Formula	Space group	Case	Theory	Remark	Result
Cu<sub>3</sub>TaSe<sub>3</sub>Te	R3m, #160	-	PET-OMAD-S+D3(BJ) (machine-learned potential)	-	elastic stiffness coefficient c<sub>44</sub> 30.63 GPa; Poisson's ratio from the Hill-averaged bulk and shear moduli 0.257; polycrystalline P-wave velocity 3.272 km s⁻¹; polycrystalline shear wave velocity 1.873 km s⁻¹; Debye temperature (elastic) 224.0 K
Ca<sub>3</sub>SiO	Imma, #74	uniaxial strain ε = -1.2% along [010]	DFT-r2SCAN	-	longest Ca bond length in the first coordination shell 2.361 Å; average lateral strain 0.218 %
K<sub>2</sub>MoF<sub>5</sub>	P4/mmm, #123	-	TASK	not the ground state	largest atomic spin magnetic moment 2.676 μ_B
Al<sub>4</sub>GaAs<sub>5</sub>	Imm2, #44	-	PET-OMat-S (machine-learned potential)	-	Debye temperature (elastic) 369.6 K
NaTlS	P3m1, #156	-	r2SCAN0	-	average volume per atom 27 A^3/atom
La6WO12	R-3	-	DFT-PBEsol	-	average volume per atom 16 A^3/atom
AuInTe<sub>2</sub>	P1, #1	-	DFT-HSE06	-	calculated lowest direct bandgap 1.694 eV; m<sub>h</sub>* (harmonic average over directions) 0.488 m_e; polycrystalline shear modulus in the Voigt-Reuss-Hill approximation 8.87 GPa; aggregate Young's modulus Y (VRH) 22.27 GPa; Poisson's ratio from the Hill-averaged bulk and shear moduli 0.256; polycrystalline P-wave velocity 1.955 km s⁻¹
RuPt<sub>2</sub>Au	P4/mmm, #123	-	DFT-PBEsol	-	bulk modulus B<sub>0</sub> 257 GPa